Computed values

Calculations on O on Te's site in α-GeTe [R3m] (with the pure elements as reservoirs) with r2SCAN+rVV10 with HSE06 band edges (remark: not checked against measurements) yield a formation energy for E$_F$ in the middle of the band gap of -1.22 eV and a lowest-formation-energy charge state at midgap of -3 e.
Calculations on a Sb atom (in C6H18ClInSbSi2; bonded to 2 Si and In) of the adsorbed product of the step O-InCl2* + Sb(SiMe3)3 → O-InCl(Sb(SiMe3)2)* + SiMe3Cl (earlier: InCl3 monomer binds at O-H and loses Cl as HCl) on α-cristobalite SiO2(101) with 4.9 single silanols per nm² (coverage 0.61 per nm²) with HSE06 ΔSCF on r2SCAN+rVV10 geometries (remark: not checked against measurements; the product may have lower forms; less sure, as electrons probably drifted into a level that the hole pulls down) yield a core-level Sb 3d5/2 binding-energy shift (relative to Sb bonded to 3 Si in gaseous Sb(SiMe3)3) of 0.63 eV.
With r2SCAN with half a core hole, we obtain for the O atom (of those within 4 Å) whose 1s level changes most at an O vacancy (charge +2) in a-InGaZnO (In:Ga:Zn = 5:1:3) (remark: such values missed their lab check; a learned potential made the glass; some sites aren't minima in HSE06; some sites include a lasting rearrangement of the glass) a first-moment (centroid) shift ΔE of the O K-edge absorption versus the same atom in the defect-free host, mean for 27 sites of -0.03 eV, a shift in the center of gravity of the O K-edge absorption spectrum relative to the same atom in the defect-free structure, lowest value among 27 sites of -0.47 eV, a shift of the intensity-weighted mean energy of the oxygen K-edge absorption from the same atom's defect-free value, maximum over 27 sites of 0.42 eV, a SD (1σ) of the shift in O K-edge XANES centroid energy over 27 sites of 0.24 eV, a shift in the centre of gravity of the O K-edge absorption with respect to the same atom in the absence of the defect, mean across the 6 sites with 2 In and 2 Zn bonded neighbours of -0.04 eV and a shift in the centre of gravity of the O K-edge absorption with respect to the same atom in the absence of the defect, mean across the 5 sites with 3 In and 1 Zn bonded neighbours of -0.17 eV.
Calculations on a nearest-neighbor Ga$_{Zr}$–Al$_{Zr}$ pair in monoclinic zirconia (charge -1, spin 1/2, about C1 symmetry, nucleus: Zr with 7 O at 2.05 to 2.28 Å, 3.44 Å from the atom with the most spin) with DD-PBE0 on HSE06 geometries (remark: this charge is never the stable one) yield a ⁹¹Zr nuclear quadrupole coupling constant (NQCC) of -25.9 MHz and an atomic spin population (Voronoi partitioning) of -0.001 electrons.
With rev-vdW-DF2//r2SCAN+rVV10, we obtain for the reaction HI(g) → I(surface) + 1/2 H2(g) on initially bare Nb(110), after adsorbing 4.3 I per nm² (0.92 nm² cell) (remark: r2SCAN+rVV10 missed its lab check) an integral reaction energy at this coverage, averaged from zero coverage of -2.86 eV.
Calculations on HF adsorbed on a silicon-terminated TaSi$_2$(10$\bar{1}$2) slab precovered with 15.7 fluorine atoms per nm² (lateral cell area: 1.53 nm²) with rev-vdW-DF2 (remark: this method missed its lab check on clean surfaces; the surface itself rearranges; the layer rearranges into a lower form than its reference; the layer has a lower arrangement that the search missed; the search may have missed a lower arrangement of the layer; may include a further rebuilding of the surface) yield a surface binding energy of the adsorbate, E$_b$ (negative if bound) of -0.25 eV and an adsorption energy relative to that on the clean surface (positive = destabilized) of -0.03 eV.
Calculations on C$_{O}$ in HZO (HfZrO$_4$) [No. 7] (2Hf+2Zr-coordinated O site (mean 2.19 Å), net spin polarization 0 μB in the +4 charge state and 1 μB in the +3 charge state, +4 state taken in its metastable configuration) with HSE06 + one-dimensional multiphonon theory (remark: it has rearranged away from the named sites; the host also self-traps holes; the repulsion is overstated; depends on where the coupling is taken; such values missed their lab check badly, and real capture can be far faster) yield a hole trapping cross-section at room temperature, direct multiphonon mechanism, trap charge +3 before capture of 1.2e-20 cm², a hole trapping cross-section at 150 K, direct multiphonon mechanism, trap charge +3 before capture of 1.5e-22 cm², a hole trapping cross-section at 450 K, direct multiphonon mechanism, trap charge +3 before capture of 1.6e-19 cm², a hole capture coefficient C$_p$ at room temperature by direct multiphonon capture, initial charge state +3 of 9.1e-14 cm³/s and an apparent activation energy E$_σ$ for hole capture at charge +3, from the cross-section near 300 K of 0.17 eV.
Calculations on Zn4 on S-deficient monolayer MoS$_2$ (freestanding, one S vacancy per 16 top S sites) (most stable cluster geometry obtained, surface reaction not included) with PBEsol (remark: the same calculation in r2SCAN+rVV10 missed its lab check; each separated part has a vacancy of its own) yield a binding energy per atom relative to isolated adatoms (positive = bound) of -0.13 eV, a reaction energy for cluster(N) → cluster(N−1) + isolated adatom, all adsorbed of -0.34 eV and an energy required to break up into separate 2- and 2-atom clusters on the surface of -0.51 eV.
Calculations on 4-layer GaSe with AbbA BccB CaaC AccA stacking (stacking written from the bottom layer up, anion sites capitalized) with optB86b-vdW (remark: not checked against measurements; sensitive to the choice of valence shells) yield a distance between neighboring atomic planes at the interface of layers 1 and 2 from the bottom of 3.212 angstrom, a distance between neighboring atomic planes at the interface of layers 2 and 3 from the bottom of 3.208 angstrom and a distance between neighboring atomic planes at the interface of layers 3 and 4 from the bottom of 3.244 angstrom.
Calculations on Al(CH3CH(CH2)CH3)2 adsorbed on Al/Cu-terminated η2-CuAl(001) (axes b < c < a) with optB88-vdW//rev-vdW-DF2 (remark: the same calculation in rev-vdW-DF2 missed its lab check) yield a formation energy referenced to solid Al and gas-phase CH$_4$ and H$_2$ of 3.78 eV.
Calculations on an I atom (bonded to Hf) of intact adsorbed HfI4 on clean Ge(100)-p(2×2) with buckled dimers (adsorbed at an areal density of 0.78/nm²) with r2SCAN on r2SCAN+rVV10 geometries yield a net Bader charge of the iodine atom in the ground state of -0.49 e.
Calculations on the reaction N2H4(g) → NH2* + NH2* (dissociative adsorption; NH2 goes to the In adatom and NH2 to the N rest atom) at an adatom and the nearest rest atom (bare In and bare N) on clean In-adatom InN(000$\bar{1}$)-(2×2) surface (lateral cell area of 1.30 nm²) with HSE06-D3(BJ)//r2SCAN+rVV10 (remark: r2SCAN+rVV10 missed its lab check on barriers) yield a ΔE‡ (from the adsorbed state) of 1.58 eV, an E$_{TS}$ − E(separated reactants) of 0.03 eV and an E$_a$,rev of 2.59 eV.
With r2SCAN, we obtain for a Zn atom (bonded to 4 O; 2.99 Å from the defect) at an O vacancy holding two H (charge +2; as one H on metal and a hydroxyl; the missing O was bonded to 3 In and 1 Zn; nearest metals In at 2.0 Å, Zn at 2.3 Å, In at 2.4 Å, In at 2.8 Å and Zn at 2.8 Å) in amorphous In-Ga-Zn oxide (In:Ga:Zn = 2:1:3) (remark: such values missed their lab check; a learned potential made the glass) an electric quadrupole interaction constant C_Q(⁶⁷Zn) of 27.6 MHz and an EFG tensor asymmetry of 0.48.
With PBEsol ΔSCF on r2SCAN+rVV10 geometries, we obtain for an N atom (in C12H33HfN4; bonded to 2 C and Hf; one of 2 alike) of reacted Hf(NEtMe)4 (turned into C12H33HfN4 (with H from the slab, on Hf and O)) on hydroxylated monoclinic HfO2(-111), with 2.3 terminal OH, 2.3 bridging OH and 2.3 H2O per nm² (coverage 0.76 per nm²) (remark: not checked against measurements; other products may be lower) a N 1s core-level shift relative to N bonded to 2 C and one Hf in gas-phase Hf(NEtMe)4 of -0.47 eV.
With TASK on r2SCAN geometries, we obtain for BN in the cubic F-43m structure with 3.12% of the B atoms replaced by Cd (2.7×10²¹ cm⁻³) (periodic dopants in the neutral charge state, lattice vectors of the r2SCAN-relaxed undoped host, spin-orbit effects omitted) (remark: not checked against measurements; the valence band edge is ill-defined) a calculated VBM-referenced mean energy of the in-gap impurity band (IB) for majority spin of 0.40 eV, a calculated lower edge of the majority-spin in-gap impurity band relative to the VBM of 0.29 eV, a calculated top of the majority-spin in-gap impurity band relative to the VBM of 0.57 eV, a proportion of majority-spin in-gap impurity band states occupied by electrons of 100 %, a proportion of the impurity-induced majority-spin gap states residing on cadmium of 18 % and a total projected weight on Cd's neighbors of the in-gap impurity states in the majority spin channel of 40 %.
With r2SCAN, we obtain for Bi at the Σ13 (510)[001] symmetric tilt grain boundary in bcc Mo (substituting for Mo 2.2 Å from the boundary plane, one solute atom per 0.76 nm²) (remark: this method missed its lab check) an E$_{seg}$ relative to a substitutional site in bulk Mo (negative if bound) of -1.30 eV.
With harmonic transition-state theory on rev-vdW-DF2, we obtain for the reaction Ni(acac)* → Ni(CH3C(O)CHC(CH2)O)* + H* on Al-terminated Ni2Al3(10-11) (acac: acetylacetonate) (remark: this method missed its lab check on barriers; the barrier may be too low, as DFT didn't follow the whole path) a 200 °C forward rate constant, log10(k/s⁻¹) of 10.1, a 300 °C forward rate constant, log10(k/s⁻¹) of 10.5, a 400 °C forward rate constant, log10(k/s⁻¹) of 10.8 and a log10 of the reverse rate constant in s⁻¹ at 300 °C, per site at unit coverages of 10.2.
Calculations on Br$_{P}$ in gallium phosphide (GaP) with r2SCAN with HSE06 band edges (remark: such peaks were too low in GaN) yield a peak emission energy E$_{em}$ for hole capture at charge +1 (if radiative) of 1.46 eV.
With r2SCAN, we obtain for substitutional F on the C site at the Si-core 90° Shockley partial in silicon carbide (SiC) [No. 216] (Burgers vector 1/6⟨112⟩, line along ⟨110⟩, glide plane (111), core structure: glide set, with the double-period reconstruction, one defect per 12.3 Å of line) (remark: an electronic state is unsure) a nearest-neighbour distance of F in the bulk, charge state +2 of 1.79 angstrom, a net charge on the fluorine atom from Löwdin population analysis, for the bulk defect with total charge +2 of -0.43 e and a Hirshfeld moment on the F atom in the bulk crystal (q = +2) of 0.05 μ_B.
Calculations on a Zn atom (bonded to 4 O; 3.84 Å from the defect) at an O vacancy (charge 0; the missing O was bonded to 1 In and 3 Zn; nearest metals In at 1.7 Å, Zn at 1.8 Å, Zn at 2.1 Å, Zn at 2.5 Å and In at 3.3 Å) in amorphous indium-zinc oxide (1:3 In:Zn) with r2SCAN (remark: not checked against measurements; a learned potential made the glass; it may ionize in a larger cell; with the core hole its sign may differ) yield a Zn 1s binding energy shift in the initial-state approximation, relative to the Zn mean in the pristine film of -0.23 eV and an initial-state chemical shift of the Zn 1s XPS binding energy from the same atom's defect-free value of 0.00 eV.
Calculations on gaseous Bi(OtBu)3 (name: tris(tert-butoxo)bismuth) with binary-encounter-Bethe (BEB) theory on Hartree-Fock orbitals with an ωB97M-V threshold (remark: this method missed its lab check) yield a peak value of the total electron ionisation cross-section Q$_{ion}$ of 39.3 Å².
With r2SCAN, we obtain for an O atom (neighbours Zn at 1.89 Å (which has 4 O), Ga at 1.90 Å (5 O), Ga at 1.99 Å (3 O); 3.13 Å from the defect) at an O vacancy holding one H (charge -1; as H on metal; the missing O was bonded to 2 Ga and 1 Zn; nearest metals Ga at 1.5 Å, Ga at 1.6 Å, Zn at 2.0 Å, Ga at 3.5 Å and Zn at 3.5 Å) in a-InGaZnO (In:Ga:Zn = 1:3:2) (remark: not checked against measurements; a learned potential made the glass; metals trap two of the electrons, and in HSE06 such forms are almost never as stable as charge +1; without the cell's charged background, about 0.2 eV higher per unit of positive charge; with the core hole its sign may differ) an O 1s binding energy shift in the initial-state approximation, relative to the O mean in the pristine film of -0.60 eV and an initial-state chemical shift of the O 1s XPS binding energy from the same atom's defect-free value of -0.57 eV.
Calculations on an O atom (bonded to 2 In and 2 Ga; to 1 In and 2 Ga without the defect; 3.08 Å from the defect) at interstitial H (charge -1; as a hydroxyl; nearest metals In at 2.6 Å, In at 2.7 Å, In at 2.7 Å, In at 2.8 Å and In at 2.9 Å) in amorphous In-Ga-Zn oxide (In:Ga:Zn = 2:3:1) with r2SCAN (remark: not checked against measurements; a learned potential made the glass; it may ionize in a larger cell; metals trap two of the electrons, and in HSE06 such forms are almost never as stable as charge +1; includes a lasting rearrangement of the glass; without the cell's charged background, about 0.2 eV higher per unit of positive charge; with the core hole its sign may differ) yield an O 1s binding energy shift in the initial-state approximation, relative to the O mean in the pristine film of -0.02 eV and an initial-state chemical shift of the O 1s XPS binding energy from the same atom's defect-free value of 0.24 eV.
Calculations on gaseous MoCl4(thf)2 (name: tetrachlorobis(tetrahydrofuran)molybdenum) with r2SCAN-D4//ωB97X-D3(BJ) (remark: not checked against measurements) yield a VIE of 7.04 eV, an AIE of 6.99 eV, an EA_vert of 2.04 eV, an adiabatic electron affinity (AEA) of 2.52 eV and a VDE of the anion of 2.72 eV.
Calculations on Sb$_{Y}$ in cubic yttrium oxide [No. 206] (6-fold O-coordinated Y site, mean distance 2.28 Å, total magnetic moment 0 μB for q = 0 and 1 μB for q = -1, metastable configuration for q = 0) with DD-r2SCAN (remark: one charge is never the lowest (negative U); one vibration describes it poorly; the host also self-traps holes; such values missed their lab check) yield an emission bandwidth at 0 K for hole capture by a center of charge -1 of 0.46 eV.
Calculations on a nearest-neighbor H$_{i}$–N$_{O}$ pair in theta-alumina (charge -1, spin 1/2, on the O site with 3 Al at a mean 1.83 Å, about Cs symmetry, nucleus: O with 3 Al at 1.79 to 1.86 Å, 2.39 Å from the atom with the most spin, mean of 2 alike) with DD-PBE0 on HSE06 geometries (remark: this charge is never the stable one) yield an a$_{iso}$(¹⁷O) of -67.9 MHz, an A$_{dip}$(¹⁷O) (A∥ = A$_{iso}$ + 2A_dip) of -4.86 MHz, a nuclear quadrupole coupling constant of ¹⁷O of 2.92 MHz and an atomic spin population (Voronoi partitioning) of 0.038 electrons.
With binary-encounter-Bethe (BEB) theory on G0W0 levels//ωB97X-D3(BJ), we obtain for gaseous GaCl3(NCMe) (name: (acetonitrile)trichlorogallium) (remark: not checked against measurements) an electron-impact total ionization cross section (TICS) at 12 eV of 0.515 Å², an electron-impact total ionization cross section (TICS) at 15 eV of 2.98 Å², an electron-impact total ionization cross section (TICS) at 20 eV of 7.34 Å², an electron-impact total ionization cross section (TICS) at 30 eV of 13.4 Å², an electron-impact total ionization cross section (TICS) at 50 eV of 18.2 Å² and an electron-impact total ionization cross section (TICS) at 70 eV of 19.2 Å².
Calculations on a shorted capacitor of wurtzite Al0.86B0.14N (0001) between W-ended WN(0001) electrodes (8 cation planes thick, ordered alloy with zigzag chains of the rarer cation, NiAs-type WN strained to fit the film, single domain) with PBEsol with a finer k-mesh on r2SCAN+rVV10 geometries (remark: the same calculation in r2SCAN+rVV10 missed its lab check; the electrode is strained by up to 5.5%; an interface reacted; includes any change in the interface's bonding) yield an electron barrier with polarization pointing away from the electrode minus that with it pointing toward the electrode of -0.28 eV.
With LC-ωPBE-D3(BJ)/SMD//B3LYP-D4 with no outer waters and a literature proton hydration energy, we obtain for the aqueous equilibrium [MoO(OH)3(H2O)] + HSO4⁻ + H⁺ ⇌ [MoO(SO4)(OH)(H2O)3] (ligand, in any protonation state: sulfate) (remark: not checked against measurements, and ωB97M-V/SMD's mean absolute error on binding constants is 9.3 log units) a log_10 K (25 °C) of 2.0.
Calculations on an ordered monolayer of the thiol C11H25NS (R-SH → RS* + ½ H2, R = 11-aminoundecyl) on bare Ni(111) substrate (3.85 molecules per square nanometre, with 1 in the computational cell) with rev-vdW-DF2 (remark: not checked against measurements) yield a monolayer formation energy per molecule from the uncoated substrate and the vapor (negative values favorable) of -2.60 eV, a monolayer formation energy per unit area from the uncoated surface and the gas (negative if favourable) of -10.0 eV/nm² and a surface work function prior to functionalisation of 5.37 eV.
With HSE06, we obtain for a nearest-neighbor Se$_{Si}$–N$_{Si}$ pair in silicon (Si) (charge 0, spin 1/2, about C3v symmetry, nucleus: Se with 3 Si at 2.42 to 2.43 Å, part of the defect, 2.42 Å from the atom with the most spin) (remark: the cell is far too small for this state; sensitive to the k-mesh) an atomic spin population (Voronoi partitioning) of 0.027 electrons, a net s-electron spin within the atom's projector augmented-wave sphere of 0.021 electrons, a PAW-sphere p spin population of the atom of -0.006 electrons and a N$_d$↑ − N$_d$↓ in the atom's PAW sphere of 0.002 electrons.
Calculations on a top Pb atom (originally bonded to 7 F) carrying 1 HCOO (the surface has 1 F fewer) on β-PbF$_2$(111) surface (A = 1.35 nm² per surface cell) with r2SCAN+rVV10 yield a Bader charge of the Pb atom of 1.57 e, an overall QTAIM (Bader) charge of the ligands of -0.84 e, a Δz(Pb), outward positive of -0.14 angstrom, a shortest bond distance from the Pb atom to the surface of 2.38 angstrom and a number of bonds anchoring the lead atom to the surface that remain of 5.